Computed values

1. CaZrBi (P4/nmm): r2SCAN cell volume per atom 27.9 Å^3/atom
2. ReW3SiN3 (P-3m1, No. 164): r2SCAN cell volume per atom 12.0 Å^3/atom